Computed values

crystal  symmetry  theory  theoretical E$_{g}$^dir [eV]
Au1 Cs3 I2  I4/mmm  PBEsol+D3  2.727